With r2SCAN+D3(BJ)-ATM+SOC, we obtain for CaCuAs (110) in No. 109 (7.2 Å thick film) a CBM depth below vacuum of 3.48 eV.

With HSE06, we obtain for ordered BaS0.25Se0.75 (11-20) in No. 166 (9.2 Å thick film) a CBM depth below vacuum of 1.61 eV.

With r2SCAN, we obtain for a (100) slab of rubidium copper trichloride (RbCuCl3) in No. 139 (13.6 Å thick film) a CBM depth below vacuum of 6.21 eV.

Calculations on HPN2 (100) in No. 19 (7.0 Å thick film) with WC yield a CBM depth below vacuum of 3.82 eV.